Simulation summary

| Formula | Space group | System | Theory | Cell volume per atom [Å^3/atom] |
|---|---|---|---|---|
| Zr3MoC4 | I4/mmm | - | HSE06 | 12.0 |
| W3ZrS6Te2 | Imm2 | +2% uniaxial strain along [001] | HSE06+D3(BJ) | 19.6 |
| BaSbAsO6 | P-31m | - | r2SCAN | 14.7 |
| SnSi4C3Ge2 | Imm2 | -1% biaxial strain in the (100) plane | r2SCAN+rVV10 | 15.7 |
| Sc5Si4 | C2/m | - | PET-MAD-S 1.6 (machine-learned potential) | 18.8 |
| InSb3S2Te4 | Pm | -2% biaxial strain in the (001) plane | SevenNet-0+D3(BJ) (machine-learned potential) | 28.2 |
| InGaP2 | P3m1 | -4.5% biaxial strain in the (0001) plane | r2SCAN | 21.4 |
| In3Al2BP6 | P3m1 | at 4.5 GPa | MACE-MPA-0 (machine-learned potential) | 21.0 |